DFT results

Task: estimate the r2SCAN-D4//ωB97X-D3(BJ) result for the gas-phase ion-pair formation e⁻ + MeNH2 → CH2NH2⁺ + H⁻ + e⁻ (parent molecule: methylamine) (remark: not checked against measurements).
Answer: thermochemical onset at 0 K 9.48 eV

Task: estimate the B2GP-PLYP-D3(BJ)//ωB97X-D3(BJ) result for the gas-phase dissociative ionization e⁻ + Ni(CO)2(NMe3) → Ni(CO)2 + NMe3⁺ + 2 e⁻ (remark: not checked against measurements).
Answer: thermochemical onset at 0 K 9.10 eV

Q: What does ωB97M-V//ωB97X-D3(BJ) give for the gas-phase ion-pair formation e⁻ + AlH(nPr) → AlH⁻ + nPr⁺ (rearranged) + e⁻ (remark: not checked against measurements)?
A: The thermochemical onset at 0 K is 8.66 eV.

Q: What does CCSD(T)//ωB97X-D3(BJ) give for dissociative electron attachment to gas-phase PdOCl yielding Cl⁻ and PdO (remark: not checked against measurements)?
A: The thermochemical onset at 0 K is -0.40 eV.

Task: estimate the PBE0-D3(BJ)//ωB97X-D3(BJ) result for the gas-phase ion-pair formation e⁻ + BH2(iPr) → BH(iPr)⁺ (rearranged) + H⁻ + e⁻ (remark: not checked against measurements).
Answer: thermochemical onset at 0 K 10.30 eV

Task: estimate the r2SCAN-D4//ωB97X-D3(BJ) result for the gas-phase dissociative ionization e⁻ + Ga(NEt2)2 → Ga(NEt2) + NEt2⁺ (rearranged) + 2 e⁻ (remark: not checked against measurements).
Answer: thermochemical onset at 0 K 6.28 eV

Task: estimate the PBE0-D3(BJ)//ωB97X-D3(BJ) result for the appearance of H⁺ from gaseous Si₂H₃ under electron impact (co-products: SiHSiH + 2 e⁻) (parent molecule: disilenyl radical) (remark: not checked against measurements).
Answer: thermochemical onset at 0 K 15.78 eV

Q: What does PBE0-D3(BJ)//ωB97X-D3(BJ) give for the appearance of F⁺ from gaseous SiHF under electron impact (co-products: SiH + 2 e⁻) (remark: not checked against measurements)?
A: The thermochemical onset at 0 K is 23.38 eV.

Task: estimate the PBE0-D3(BJ)//ωB97X-D3(BJ) result for the gas-phase ion-pair formation e⁻ + CHBr2 → CHBr⁺ + Br⁻ + e⁻ (remark: not checked against measurements).
Answer: thermochemical onset at 0 K 8.85 eV

Task: estimate the ωB97M-V//ωB97X-D3(BJ) result for the O⁻ + NbCl₃⁺ ion-pair channel of gas-phase NbOCl₃ under electron impact (remark: not checked against measurements).
Answer: thermochemical onset at 0 K 13.93 eV

Q: What does ωB97M-V//ωB97X-D3(BJ) give for the gas-phase ion-pair formation e⁻ + GeEt3 → GeEt2⁻ + C2H5⁺ + e⁻ (remark: not checked against measurements)?
A: The thermochemical onset at 0 K is 9.30 eV.

Task: estimate the B2GP-PLYP-D3(BJ)//ωB97X-D3(BJ) result for the gas-phase dissociative ionization e⁻ + C6H5I → C6H4I (SMILES Ic1[c]cccc1) + H⁺ + 2 e⁻ (parent molecule: iodobenzene) (remark: this method's mean absolute error is over its lab check's limit).
Answer: thermochemical onset at 0 K 18.38 eV

Q: What does CCSD(T)//ωB97X-D3(BJ) give for the gas-phase dissociative ionization e⁻ + AlO2 → AlO + O⁺ + 2 e⁻ (remark: not checked against measurements)?
A: The thermochemical onset at 0 K is 17.30 eV.

Q: What does r2SCAN-D4//ωB97X-D3(BJ) give for the gas-phase dissociative electron attachment e⁻ + Rh(hfac)(C2H4)2 → Rh(hfac)(C2H4)⁻ + C2H4 (hfac: hexafluoroacetylacetonato) (remark: not checked against measurements)?
A: The thermochemical onset at 0 K is -0.03 eV.

Q: What does PBE0-D3(BJ)//ωB97X-D3(BJ) give for the gas-phase ion-pair formation e⁻ + ZnMe(tBu) → Zn(tBu)⁺ + CH3⁻ + e⁻ (remark: not checked against measurements)?
A: The thermochemical onset at 0 K is 9.48 eV.

Q: What does B2GP-PLYP-D3(BJ)//ωB97X-D3(BJ) give for the gas-phase dissociative electron attachment e⁻ + RuCpMe(CO) → RuCp(CO)⁻ + CH3 (remark: not checked against measurements)?
A: The thermochemical onset at 0 K is 1.21 eV.

Q: What does r2SCAN-D4//ωB97X-D3(BJ) give for the gas-phase dissociative electron attachment e⁻ + AlMe2(OiPr) → AlMe2⁻ + OiPr (remark: not checked against measurements)?
A: The thermochemical onset at 0 K is 4.08 eV.

Task: estimate the ωB97M-V//ωB97X-D3(BJ) result for the gas-phase dissociative ionization e⁻ + InMe(tBu) → InMe + tBu⁺ + 2 e⁻ (remark: not checked against measurements).
Answer: thermochemical onset at 0 K 7.26 eV

Task: estimate the ωB97M-V//ωB97X-D3(BJ) result for the gas-phase dissociative electron attachment e⁻ + ScMe2 → ScMe + CH3⁻ (remark: not checked against measurements; spin-contaminated).
Answer: thermochemical onset at 0 K 2.48 eV

Q: What does ωB97M-V//ωB97X-D3(BJ) give for the gas-phase dissociative ionization e⁻ + c-C4HF7 → C4HF6⁺ (SMILES F[C]1C(F)C(F)(F)C1(F)F) + F + 2 e⁻ (parent molecule: heptafluorocyclobutane)?
A: The thermochemical onset at 0 K is 14.37 eV.

Q: What does PBE0-D3(BJ)//ωB97X-D3(BJ) give for the gas-phase dissociative electron attachment e⁻ + InMe2Br → InMe2 + Br⁻ (remark: not checked against measurements)?
A: The thermochemical onset at 0 K is 0.52 eV.

Q: What does PBE0-D3(BJ)//ωB97X-D3(BJ) give for the appearance of F⁺ from gaseous GeF₂(NH₂)₂ under electron impact (co-products: GeF(NH₂)₂ + 2 e⁻) (remark: not checked against measurements)?
A: The thermochemical onset at 0 K is 22.82 eV.

Task: estimate the PBE0-D3(BJ)//ωB97X-D3(BJ) result for the appearance of I⁺ from gaseous BHI₂ under electron impact (co-products: BHI + 2 e⁻) (remark: not checked against measurements).
Answer: thermochemical onset at 0 K 13.90 eV

Task: estimate the B2GP-PLYP-D3(BJ)//ωB97X-D3(BJ) result for the gas-phase dissociative electron attachment e⁻ + IrCp(CNMe) → Ir(CNMe)⁻ + Cp (CNMe: methyl isocyanide) (remark: not checked against measurements; a ground state's spin is unsure).
Answer: thermochemical onset at 0 K 2.06 eV